RPBE run on Si (remark: of the electrons alone, at long wavelengths) finished: refractive index = 3.57, birefringence = 0.000; vs experimental value: refractive index 3.5 (typical value)
r2SCAN meta-GGA run on Mg1 O5 Te2 in No. 60, on the r2SCAN+rVV10 structure (remark: of the electrons alone, at long wavelengths) finished: refractive index = 2.06, birefringence = 0.146